| Compound | System | Theory | Remark | Zn 2p XPS binding energy shift vs. the mean over Zn atoms in the defect-free film [eV] |
|---|---|---|---|---|
| non-crystalline InGaZnO$_4$ formed by cooling at 270 kelvin per picosecond | Zn atom (neighbours O at 1.85, 1.93, 2.06 and 2.16 Å; nearest metal In at 2.98 Å; 2.73 Å from the defect) at interstitial H (charge +1; as a hydroxyl; nearest metals Zn at 2.6 Å, Zn at 2.6 Å, Zn at 2.7 Å, In at 2.9 Å and Ga at 3.1 Å) | LAK ΔSCF on r²SCAN geometries | not checked against measurements; a learned potential made the glass; without the cell's charged background, about 0.2 eV higher per unit of positive charge | 0.23 |